Computed values

Bi6ZnO8(SO4)2 (C2), (1 0 0) face, O termination above O, from the bulk band edges; HSE06 hybrid DFT; E_vac − E_CBM 2.3 eV